First-principles data

We ran r2SCAN on a nearest-neighbor F(O)–H(i) pair in polar orthorhombic HfO2 (Pca21, orthorhombic) (charge -2, at a 3-fold site of O, C1 symmetry, atom: the defect's H, with 3 Hf, 3 O and 1 F as neighbours) and found that its Einstein frequency along the stiffest axis (all other atoms fixed) is 1722 1/cm, its ν̃_E (intermediate-stiffness axis, all other atoms fixed) is 1306 1/cm and its ν̃_E (softest axis, all other atoms fixed) is 816 1/cm. When a surface Si atom (bonded to 4 Ti and Si, and to Ta of the adsorbate; 0.1 Å above the adsorbate-free surface's top heavy atom) beside intact adsorbed Ta(NtBu)(NEt2)3 on bare, unpassivated (001) surface of the C54 polymorph of TiSi2 (areal coverage of 0.64 per square nanometer) is calculated with r²SCAN+rVV10 (remark: the thin slab distorts; the surface is metastable, as it has a lower form; partly dissociated, with a bond stretched by over 18%; at best metastable, as a reacted form is lower; a bond of the surface opens), the shortest Si-Ti bond distance is 2.56 Å, the maximum Si–Ti bond length is 3.07 Å, the bonded Si–Si distance is 2.59 Å and the bond length between surface Si and adsorbate Ta is 2.89 Å. When Ge_Ga substitutional defect at a 30° Shockley partial with As core in GaAs (F-43m, cubic) (Burgers vector 1/6⟨112⟩, line along ⟨110⟩, glide plane (111), core structure: glide set, with its core atoms paired along the line, one defect per 16.0 Å of line) is calculated with r2SCAN, the shortest interatomic distance to Ge at the core in charge state +1 is 2.41 Å, the net atomic charge of Ge at the dislocation core from Löwdin population analysis, charge state +1 is 0.25 e, the core-centre distance of the minimum-energy site, charge +1 is 6.7 Å and the excess Voronoi volume, in the undecorated dislocation core, of the lowest-energy site for defect charge +1 is -2.8 %. We ran harmonic transition-state theory on r²SCAN+rVV10//rev-vdW-DF2 on the reaction Pt(CH2CHCH2)2* → Pt(CH2CHCH2)(CH2CHCH)* + H* on Si-terminated PtSi(011) (axes b < a < c) precovered with 3.8 CH3 per nm² (A = 1.58 nm²) (remark: the same calculation in rev-vdW-DF2 missed its lab check on clean surfaces' barriers; the layer rearranges into a higher form than its reference, and a lower one may exist; the barrier may be too high, as the path starts above the reactants' lowest state; the barrier may be too low, as DFT didn't follow the whole path; may be too fast, as any rise to the separated fragments isn't counted) and found that its log10 of the forward rate constant in s⁻¹ at 200 °C is -0.6, its log10 of the forward rate constant in s⁻¹ at 300 °C is 1.8 and its log10 of the forward rate constant in s⁻¹ at 400 °C is 3.5. When an In atom (bonded to 6 O; to 5 O without the defect; 2.89 Å from the defect) at interstitial H (charge +1; as a hydroxyl; nearest metals In at 2.6 Å, In at 2.7 Å, In at 2.7 Å, In at 2.8 Å and In at 2.9 Å) in amorphous In-Zn-O with In:Zn = 1:1 is calculated with HSE06 on r²SCAN geometries (remark: such values missed their lab check, which had only other elements; a learned potential made the glass; the sign means little, as η is near 1), the ¹¹⁵In quadrupolar coupling constant C_Q is -180 MHz. When an O vacancy near the interface of amorphous Al2O3 on monolayer WSe2 (3.2 Å into the amorphous Al2O3 from interface 1, total charge +1, reaction: H in the O vacancy → the vacancy + H on a nearby anion) is calculated with r²SCAN+rVV10 (remark: one path at one site in one model; an end point may not be fully relaxed; may include a change elsewhere in the stack; a higher saddle may be missing; not checked against measurements), the forward energy barrier is 2.96 eV and the back-reaction barrier, E_b,rev is 0.61 eV. When an isolated Pd adatom at the A-type step (square microfacet) of Au(111) is calculated with transition-state theory on RPBE with r²SCAN+rVV10's prefactor (remark: the same calculation in r2SCAN+rVV10 missed its lab check on barriers), the terrace hopping rate per path at 25 °C is 7.3e+09 s⁻¹, the terrace hopping rate per path at 100 °C is 2.1e+10 s⁻¹ and the terrace hopping rate per path at 250 °C is 7.1e+10 s⁻¹. When polar orthorhombic (Pca21) HfO2 with Se on 6.25% of the anion sites (stress-free, Hf32O60Se4 cell) is calculated with PBEsol (remark: not checked against measurements), the calculated E_g (counting any defect levels) is 2.2 eV. We ran LDA on a bilayer of GaSe-type GaInS2 (S-Ga-In-S from the bottom) on ZrS2 in AbC CaaC stacking (sites lettered from the bottom, anions in capitals, strained to a common lattice) (remark: not checked against measurements) and found that its energy relative to AbC AbbA stacking is 71.71 meV per unit cell, its perpendicular distance between facing atomic planes of neighbouring layers is 3.495 Å and its electrostatic potential jump from the vacuum below to the vacuum above is -213.0 mV. When the ALD surface step CH3OH* + Cl* → CH3O* + HCl* on Mo(110) with 8.9 nm⁻² of preadsorbed Cl (A = 1.12 nm²) is calculated with harmonic transition-state theory on r²SCAN+rVV10//rev-vdW-DF2 (remark: the same calculation in rev-vdW-DF2 missed its lab check on clean surfaces' barriers; the layer rearranges into a higher form than its reference, and a lower one may exist; the saddle has no imaginary mode on a rigid slab), the log10(k_rev/s⁻¹) at 300 °C, per site at unit coverages is 3.5. We ran r²SCAN+rVV10 on perovskite CaTiO3 with 2 K for Ca and 2 Nb for Ti in 8 formula units (one quasi-random cell, stress-free) (remark: not checked against measurements; the perovskite cell's tilts and polarity may come from its cation order) and found that its ΔE_f w.r.t. 0.75 CaTiO3 + 0.25 KNbO3 (both perovskite) is 112.2 meV per formula unit. When MgO(111) (hydroxylated, initial bridging OH: 13.1 nm⁻², OH replaced by F: 9.8 nm⁻²) (cell area 0.92 nm²) is calculated with r²SCAN+rVV10, the surface-modification-induced change in vacuum level relative to the electrostatic potential at the slab center is 2.97 eV. When wurtzite Al0.67Sc0.33N with Si on 4.17% of the cation sites and C on 4.17% of the anion sites (stress-free, one quasi-random Al30Sc16Si2C2N46 cell, lowest unconstrained path found for polarization reversal in 48 formula units) is calculated with LDA (remark: not checked against measurements), the transition-state energy for polarization switching, relative to the initial polar state is 62.8 meV per formula unit. We ran r2SCAN on an O atom (bonded to 4 In; 3.51 Å from the defect) at interstitial H (charge +1; as a hydroxyl; nearest metals In at 2.6 Å, In at 2.7 Å, In at 2.7 Å, In at 2.9 Å and In at 2.9 Å) in In2O3 (amorphous) (remark: such values missed their lab check; a learned potential made the glass) and found that its ¹⁷O QCC (C_Q) is 2.99 MHz and its asymmetry η_Q of the quadrupole coupling tensor is 0.45. When Ru(η5-C5H5)2 adsorbed on clean Cu(100) (molecular adsorption, coverage 0.99 nm⁻²) is calculated with rev-vdW-DF2 (remark: partly dissociated, with a bond stretched by over 18%), the minimum Ru-Cu distance between adsorbate Ru and surface Cu is 2.58 Å. We ran r²SCAN+rVV10 on the band of the scissor of NH2 bonded to Si (4 modes per cell) at the reacting site before the step Ru(chd)(CO)3 → Ru(chd)(CO)2* + CO (chd = 1,3-cyclohexadiene) on (0001)-oriented β-Si3N4 with 6.0 NH2 and 6.0 NH surface species per nm² (simulation cell of 1.5 nm²) (remark: such values missed their lab check in r2SCAN+rVV10) and found that its lower end of the band's harmonic frequency range is 1523 1/cm, its ν̃_harm of the band's highest-wavenumber component is 1534 1/cm, its harmonic wavenumber ν̃ probed by a surface-normal electric field is 1534 1/cm and its harmonic frequency for in-plane polarization is 1525 1/cm. We ran r²SCAN+rVV10 on r²SCAN geometries on an extra Ag atom in organosilicate glass (SiCOH) with one methyl group to each Si (charge +2, Fermi level at mid-gap, mean over cells' lowest sites) (remark: not checked against measurements; the glass is a bond-switching model) and found that its E_sol (ref. bulk Ag) is 6.21 eV and its E_sol vs. isolated Ag atom is 3.04 eV. We ran HSE06 ΔSCF on r²SCAN geometries on a nearest-neighbor Si(In)–V(In) pair in CuAu-I ordered InGaAs2 (In and Ga in alternate (001) planes (the real alloy is mostly random), charge -2, atom: Si with 4 As at 2.39 to 2.43 Å, part of the defect) (remark: such values missed their lab check; one k-point can split like atoms by about 0.3 eV; the frozen core may make Si's shifts 10 to 20% too large) and found that its Si 2p BE shift referenced to the silicon-on-gallium defect with charge +1 is -0.91 eV. When the reaction SiH3* → SiH2* + H* (decomposition of an adsorbed fragment; the group's H moves to a surface Si atom that is three or more bonds from its site, and its Si atom bonds to a surface Si atom that is two bonds from its site) at the two atoms of one dimer (Si-SiH3 and Si-H) on otherwise clean silicon (001)-(2×1) surface (surface supercell of 2.36 nm²) is calculated with transition-state theory on HSE06-D3(BJ)//r²SCAN+rVV10 (remark: r2SCAN+rVV10 missed its lab check on barriers; a bare dimer is flat rather than buckled in some state; a spin crossing wasn't calculated), the log10 of the rate constant in s⁻¹ at 400 °C is 5.9, the log10 of the rate constant in s⁻¹ at 600 °C is 7.4, the log10 of the rate constant in s⁻¹ at 800 °C is 8.4 and the log10 of the rate constant in s⁻¹ at 1000 °C is 9.1. We ran LAK on r²SCAN geometries on an O atom (bonded to 1 In, 1 Ga and 1 Zn; 3.99 Å from the defect) at an O vacancy holding two H (charge +2; as one H on metal and a hydroxyl; the missing O was bonded to 3 In and 1 Zn; nearest metals In at 2.0 Å, Zn at 2.3 Å, In at 2.4 Å, In at 2.8 Å and Zn at 2.8 Å) in amorphous InGaZnO_x (In/Ga/Zn molar ratio 2/1/3) (remark: such values missed their lab check; a learned potential made the glass) and found that its ¹⁷O QCC (C_Q) is 3.69 MHz. When the oxidation of the In–As bond in the InAs cluster model In(OH)2(H2O)-AsH2 by Br2 in aqueous solution (reactants plus 3 explicit H2O, etchant conc. 1 M, multistep oxidative route) is calculated with PBE0-D3(BJ)/SMD//B3LYP-D4 (remark: this method missed its lab check; no saddle was found, so a constrained structure stands in for it; includes the metal's uptake of water; the metal may hold too few waters), the first transition-state Gibbs energy relative to separated reactants for As–Br formation and Br–Br dissociation at 25 °C is 4.2 kJ/mol. We ran r²SCAN+rVV10 on the band of the Hf-Cl stretch of Cl bonded to Hf (mixed with the motion of the slab's own bonds; 3 modes per cell) at the reacting site after the step Al-O-H* + HfCl4 → Al-O-HfCl3* + HCl (earlier: AlMe3 monomer binds at O-H and loses Me as CH4, then H2O replaces the grafted group's Me with OH, releasing CH4 (twice)) on α-cristobalite SiO2(101) slab bearing 4.9 single silanols (≡Si-OH) per square nanometer of surface (simulation cell of 1.6 nm²) (remark: the product may have lower forms) and found that its average length of the bonds undergoing the stretching vibration is 2.343 Å and its bond-projected interatomic force constant in Cartesian coordinates is 13.3 eV/Å². When an In atom (bonded to 5 O; to 6 O without the defect; 2.32 Å from the defect) at an O vacancy holding one H (charge +1; as H on metal; the missing O was bonded to 1 In and 3 Zn; nearest metals Zn at 1.9 Å, Zn at 2.0 Å, In at 2.3 Å, Zn at 2.6 Å and Zn at 3.4 Å) in amorphous In-Zn-O with In:Zn = 1:2 is calculated with r2SCAN (remark: not checked against measurements; a learned potential made the glass; without the cell's charged background, about 0.2 eV higher per unit of positive charge; with the core hole its sign may differ), the initial-state In 1s binding energy relative to the average for indium in the defect-free film is 0.13 eV and the initial-state indium 1s core-electron binding energy minus that of the same atom without the defect is 0.36 eV. We ran finite-field PBEsol on those unreacted Ge-H bonds that were held in place (4 per cell) around the step Ge-H* + Hf(NMe2)4 → Ge-Hf(NMe2)3* + HNMe2 on hydrogen-terminated germanium (111) with one hydrogen atom on every surface atom (simulation cell of 1.2 nm²) (remark: not checked against measurements; each bond is taken as a local mode) and found that its combined infrared band strength of their stretches prior to the step, for polarisation normal to the surface is 95 km/mol. We ran r²SCAN+rVV10 on the reaction NH2N(CH3)2(g) → NH2* + N(CH3)2* (dissociative adsorption; NH2 goes to the N atom and N(CH3)2 to the Al atom) at two top atoms that face each other across a trough (bare Al and bare N) on bare AlN(10-10) (simulation cell of area 1.23 nm²) (remark: not checked against measurements) and found that its adsorption energy E_ads of the reactant (negative = exothermic) is -2.83 eV and its final-state energy referenced to the separated reactants is -1.12 eV. We ran r2SCAN on the V_Ta–O complex in Ta5N6 (P63/mcm, hexagonal) (lowest-energy Ta site, O coordinated by 2 Ta and 4 N, vacancy formation energy included, O referenced to O2 gas and Ta to the pure element) (remark: not checked against measurements; the real crystal is probably full of vacancies, unlike this ideal one; a site further from the vacancy may bind it more) and found that its heat of solution without zero-point correction is 0.64 eV and its ZPE-corrected solution energy is 0.69 eV. We ran r²SCAN+rVV10 on a surface Si atom (bonded to 4 Ni and Si, and to C of the adsorbate; 0.2 Å above the adsorbate-free surface's top heavy atom; one of 2 alike) beside intact adsorbed dicobalt hexacarbonyl tert-butylacetylene on bare NiSi(010), in the setting Pnma, whose b is the shortest axis (coverage 0.44 per nm²) (remark: the thin slab distorts; the surface is metastable, as it has a lower form; partly dissociated, with a bond stretched by over 18%; a bond of the surface opens) and found that its shortest Si-Ni bond distance is 2.34 Å, its maximum Si–Ni bond length is 2.45 Å, its bonded Si–Si distance is 2.59 Å and its bond length between surface Si and adsorbate C is 1.84 Å. We ran r²SCAN+rVV10 on a shorted capacitor of polar (Pca21) Hf0.5Zr0.5O2 (001) between O-ended IrO2(100) electrodes (8 cation planes thick, ordered alloy, rutile IrO2 strained to fit the film, abrupt single-domain model, polarization counted from cubic fluorite, with 1 O removed for each outermost cation at its top interface, polarized toward the top interface, planes counted from the interface that the polarization points away from) (remark: not checked against measurements; some inner layers became tetragonal or distorted; an electrode reconstructed) and found that its DOS at the Fermi level in cation layer 7 is 0.0039 per eV per cation and its DOS at the Fermi level in cation layer 8 is 0.076 per eV per cation. When an ordered monolayer of the phosphonic acid C6H7O3P (R-PO(OH)2 → RPO3H* + ½ H2, R = phenyl) on bare (110) surface of RuAl is calculated with rev-vdW-DF2 (remark: not checked against measurements; r2SCAN+rVV10's magnetism here may be an artefact; a small difference, which magnifies errors; at one density or more, a ring has leant over, and binds through its carbons), the grafting energy per additional molecule between grafting densities of 3.19 and 3.99 nm⁻² (negative = favourable) is -1.6 eV. We ran r2SCAN on an O atom (bonded to 2 Ga and 1 Zn at 1.81 to 2.07 Å) in amorphous Ga-Zn oxide (Ga:Zn = 2:1) (defect-free, quenched sample 4) (remark: such values missed their lab check; a learned potential made the glass) and found that its ¹⁷O QCC (C_Q) is 5.33 MHz and its asymmetry η_Q of the quadrupole coupling tensor is 0.85. We ran r²SCAN+rVV10 on a single Hf adatom at a close-packed step on vicinal W(110) (remark: this method missed its lab check on barriers; the program warned about an electronic state; the slab's magnetism may be an artefact) and found that its activation energy for adatom hopping on the upper terrace is 0.540 eV, its step-down diffusion barrier via the hopping mechanism, relative to the upper-edge site is 1.829 eV and its descent saddle-point energy for the exchange mechanism, relative to the upper-edge adsorption site is 1.738 eV. When SiH3SiH2SiH2 on Co/Si-terminated CoSi(100) with 0.6 iPr-dad nm⁻² preadsorbed (1.56 nm² cell, iPr-dad: 1,4-diisopropyl-1,4-diazabutadiene) is calculated with rev-vdW-DF2 (remark: this method missed its lab check on clean surfaces; an adsorbed state may be short-lived), the ΔE_f [SiH4(g)/H2(g) reference] is -3.50 eV.